Simulation summary

SbAs2 [C2/m]
functional: r2SCAN+rVV10
volume: 24.9 Å³ per atom

Al(OH)2I·2H2O (110) surface [C2/c], terminated by H over I, from the bulk band edges
functional: DFT-HSE06
electron affinity: 2.13 eV

LaRh3Si2 (10-10) surface [P6/mmm], terminated by half a plane of LaRh over Si
functional: DFT-r2SCAN
surface energy: 1.94 J/m²

KNdS2 [R-3m], Co on Nd's site
functional: r2SCAN+rVV10 with HSE06 band edges
emission width at 300 K (electron capture at charge 0): 0.45 eV